First-principles data

| formula | space group | system | theory | remark | result | experiment |
|---|---|---|---|---|---|---|
| Sr2Au2Ge3 | P21/m, No. 11 | - | r²SCAN | - | density of states N(E) averaged over approximately EF ± 0.4 eV 0.311 states/eV per atom | - |
| LiAuH2 | R-3m | (11-20) surface, 11.0 Å film | r2SCAN+D3(BJ)-ATM | - | specific surface energy 0.54 J m⁻² | - |
| Pd4Se3S5 | P3m1, No. 156 | - | LDA | doubtful: it includes the strain energy of another functional's geometry | formation energy per atom -0.37 eV/atom | - |
| Hf5Ge3N | P63/mcm, No. 193 | neutral C interstitial defect, 36-atom supercell | HSE12 | - | density of states N(E) averaged over approximately EF ± 0.4 eV 0.265 states/eV per atom | - |
| Ti4Mn3Fe | P4/mmm, No. 123 | Mg-for-Ti substitution (next to 8 Mn), 1 in every 16 substituted | PBEsol | - | density of states N(E) averaged over approximately EF ± 0.4 eV 0.908 states/eV per atom; spin polarisation of the electronic states near the Fermi level -39.13 %; total magnetization of the cell 9.94 μB; highest spin moment of any atom 1.400 μB | - |
| CsO3 | P21/c | - | MACE-MPA-0 (machine-learned potential) | - | formation energy per atom -0.84 eV/atom | - |
| Ga3Al5N7P | P3m1, No. 156 | neutral P-on-Ga antisite defect (site 3 of 3), relative to the pure elements, supercell of 48 atoms | PBEsol+D3(BJ) | doubtful: it includes the strain energy of another functional's geometry | E_f 3.23 eV | - |
| TeAsI | P21/m, No. 11 | nanosheet, 3-layer slab | HSE06+D3 | - | computed bandgap 1.43 eV | - |
| Pt4Cu5 | I4/mmm | (100) surface, 7.9 Å film | r²SCAN | - | average nearest-neighbor distance ⟨dNN⟩ 2.532 Å; film thickness t from the outermost nuclear positions 6.528 Å; closest atom–atom distance 2.471 Å | - |
| ScHfZr2(001) | Pnma, No. 62 | film thickness 12.8 Å | HSE06 | - | E_vac − EF 3.24 eV | - |
| Co6TiSi4 | P-6m2, No. 187 | - | r2SCAN+rVV10 | - | density of states N(E) averaged over approximately EF ± 0.4 eV 0.687 states/eV per atom | - |
| HfPd2Ag | P4/mmm | (110) surface, 7.2 Å film | PBEsol | doubtful | density of states N(E) averaged over approximately EF ± 0.2 eV 0.426 states/eV per atom | - |
| β-V2O5 | P21/m | Ag substituting for V (4-fold site), 1 in 8 | HISS | - | computed maximum gap around the Fermi energy 2.758 eV; computed electronic gap between occupied and empty levels 2.758 eV | undoped V2O5 (Pmmn): band gap 2.17 eV |
| LaYAgCu(110) | F-43m, No. 216 | film thickness 12.7 Å | r²SCAN | - | E_vac − EF 2.97 eV | - |
| chalcopyrite cadmium germanium phosphide | I-42d, No. 122 | Si-for-P substitution, 25% Si substitution | r²SCAN | - | lattice constant c 10.91 Å; average of the 4 shortest interatomic distances from the doping site 2.481 Å; volume change per atom 1.585 % | - |
| indium vanadate-I | - | - | GW (G0W0@r2SCAN) | - | computed maximum gap around the Fermi energy 5.444 eV; computed electronic gap between occupied and empty levels 5.444 eV | - |
| SrCu2O3 | P2/m, No. 10 | - | LAK | - | density of states N(E) averaged over approximately EF ± 0.4 eV 0.301 states/eV per atom | - |
| Ta4NbMo5 | P4/mmm, No. 123 | - | optB88-vdW | doubtful: it includes the strain energy of another functional's geometry | formation energy per atom -0.18 eV/atom | - |
| Na5Cl4Br(110) | C2/m, No. 12 | film thickness 3.8 Å | v2-sregTM | - | ionization potential 6.69 eV | - |
| Ni3Fe(100) | P4/nmm, No. 129 | film thickness 7.3 Å | SOGGA | - | E_vac − EF 4.36 eV | - |
| YWN3 | C2/m | (010) surface, 7.1 Å film | HSE06 | - | average nearest-neighbor distance ⟨dNN⟩ 1.905 Å; film thickness t from the outermost nuclear positions 5.880 Å; closest atom–atom distance 1.767 Å | - |
| Ti6Al2O | P-3m1 | - | SCAN | doubtful: it includes the strain energy of another functional's geometry | formation energy per atom -0.93 eV/atom | - |
| RaGaAs(11-20) | P3m1, No. 156 | film thickness 10.9 Å | HISS | - | computed direct gap Eg,dir 0.838 eV | - |
| Mg3NiIn3Ge2 | P-62m | (10-10) surface, 12.5 Å film | LDA | - | density of states N(E) averaged over approximately EF ± 0.2 eV 0.343 states/eV per atom | - |
| RbAg3Te2 | P-3m1, No. 164 | neutral Ag monovacancy, relative to the pure elements, supercell of 36 atoms | PBEsol | - | E_f 0.97 eV | - |
| ZrSn3S4Se4 | Cm, No. 8 | Al-for-Sn substitution (next to 2 S and 4 Se), 1 in every 6 substituted | PBEsol | - | substitutional energy -0.66 eV | - |
| AgSe2O5 | P-1 | Cu substituting for Ag, 1 in 4 | rVV10 | - | lattice parameter along the a axis 5.521 Å; cell length b 6.743 Å; lattice constant c 7.547 Å; average of the 4 shortest interatomic distances from the doping site 1.962 Å; volume change per atom -1.751 % | - |
| CuTa2O6 | P-1 | (001) surface, 5.9 Å film | PBEsol | not the ground state | specific surface energy 1.33 J m⁻² | - |
| Ca6Mg2O | Fm-3m, No. 225 | Cl-for-O substitution, 1 in every 4 substituted | r²SCAN | - | density of states N(E) averaged over approximately EF ± 0.4 eV 0.744 states/eV per atom | - |
| Ta3Pd | Cmmm, No. 65 | - | PBEsol | - | density of states N(E) averaged over approximately EF ± 0.2 eV 0.929 states/eV per atom; Fermi-surface average of vF 4.151 10⁵ m/s; Voigt–Reuss–Hill shear modulus 66.49 GPa; isotropic Young's modulus in the Voigt–Reuss–Hill (VRH) scheme 180.7 GPa; polycrystalline Poisson's ratio ν (Hill average) 0.359; polycrystalline longitudinal sound velocity 4.338 km s⁻¹ | - |
| Ba2Sr8Mg | P4/mmm, No. 123 | neutral Sr monovacancy (site 2 of 3), relative to the pure elements, supercell of 33 atoms | r²SCAN | - | E_f 1.05 eV | - |
| alpha-TiPt | - | - | PBEsol+DMFT | - | max. long-lived d moment (PM state) 0.211 μB; instantaneous d-shell moment (maximum over sites) 1.615 μB; quasiparticle mass enhancement factor m*/mb 1.201 | - |